rhombohedral InSe(0001) with a trigonal BaMg2Sb2(0001) overlayer | r2SCAN+rVV10 with HSE06 band edges | valence band step from the substrate to the film: 1.48 eV | conduction band step from the substrate to the film: 1.53 eV
cubic CdS(110) with a tetragonal InGaAs2(100) [zincblende (110)] overlayer | HSE06 hybrid DFT (remark: not checked against measurements) | valence band step from the substrate to the film: 1.44 eV | conduction band step from the substrate to the film: -0.08 eV
I-42d CuInTe2(110) on F-43m AgI(110) | r2SCAN+rVV10 with HSE06 band edges (remark: not checked against measurements) | valence band step from the substrate to the film: 0.84 eV | conduction band step from the substrate to the film: -0.61 eV
rhombohedral Sr3P2O8(0001) with a monoclinic ZnSiO3(100) overlayer | r2SCAN+rVV10 with HSE06 band edges | valence band step from the substrate to the film: -0.21 eV | conduction band step from the substrate to the film: -2.19 eV